Calculated properties

O vacancy plus 2 H near the a-SiO2/a-InGaZnO4 heterointerface, model 2, in the amorphous InGaZnO4, 6.6 Å away from interface 1
functional: HISS
remark: one site in one model; shallow levels aren't counted; the passivant doesn't stay bonded at the defect; includes a wider rearrangement of the stack
charge state stable throughout the band gap of amorphous InGaZnO4: 4 e